Computed values

With B3LYP-D4/C-PCM with no outer waters, we obtain for the [Mn(C<sub>2</sub>H<sub>3</sub>O<sub>2</sub>)(OH)(H<sub>2</sub>O)<sub>4</sub>] species in an aqueous medium (distorted octahedral, sextet, ligand bound by 1 carboxyl O; ligand, in any protonation state: acetate) a manganese–carboxyl oxygen bond length of 2.143 Å, a length of the Mn–O(H) bond of 2.043 Å, a min. Mn–water bond length of 2.255 Å and a longest Mn–O(H2O) bond of 2.445 Å.
Calculations on an ordered monolayer of the carboxylic acid C9H18O2 (R-COOH → RCOO* + ½ H2, R = octyl) on bare (111)-oriented nickel surface (Γ = 5.5 molecules nm⁻², 2/cell) with r²SCAN+rVV10 on rev-vdW-DF2 geometries (remark: not checked against measurements; uncertain by about 0.2 μB) yield a Δμ<sub>spin</sub> of the ferromagnetic slab (coated − uncoated) of 0.0 μB per molecule.
Calculations on Ti at the Σ17 [001] (530) STGB in Mo (bcc) (solute coverage 1.15 atoms/nm²) with RPBE (remark: the same calculation in r2SCAN missed its lab check; the solute's site lies off the boundary plane) yield a min. E<sub>seg</sub>, E(most stable segregation site) − E(most stable site in bulk Mo) of 0.09 eV.
With PBEsol ΔSCF on r²SCAN+rVV10 geometries, we obtain for a Hf atom (bonded to 4 I, and to 3 Si and 4 Ni of the surface) of intact adsorbed HfI4 on bare NiSi(010), in the setting Pnma, whose b is the shortest axis (coverage 0.89 per nm²) (remark: its lab check passed, but had no case like this; the thin slab distorts; the surface is metastable, as it has a lower form; partly dissociated, with a bond stretched by over 18%; its calibration, in a metal, may not carry over; at best metastable, as a reacted form is lower; less sure for a transition metal in a compound) a Hf 4f7/2 core-level binding energy (CLBE, Fermi-level reference, aligned to one measured peak) of 15.27 eV.